DFT results

| Compound | Space group | Theory | Formation enthalpy [eV/atom] |
|---|---|---|---|
| Sc1 Y4 | I4/m | r2SCAN+SOC | 0.07 |